PBEsol on HSE06 geometries gives As incorporated on the N sublattice adjacent to Fe incorporated on the Ga sublattice in wurtzite GaN (charge -1, spin 2, about C1 symmetry, nucleus: Ga with 4 N at 1.90 to 1.96 Å, 3.27 Å from the atom with the most spin) a ⁶⁹Ga quadrupole coupling constant of -15.4 MHz and a net spin within the atom's Voronoi cell of 0.008 electrons. DD-PBE0 on HSE06 geometries gives Pd on Ga's site in β-Ga2O3 (C2/m) (charge -1, spin 1, on the Ga site with 6 O at a mean 2.00 Å, about Cs symmetry, nucleus: Ga with 6 O at 1.89 to 2.09 Å, 3.06 Å from the atom with the most spin, mean of 2 alike) a ⁶⁹Ga quadrupole coupling constant of -7.81 MHz and a net spin within the atom's Voronoi cell of -0.001 electrons.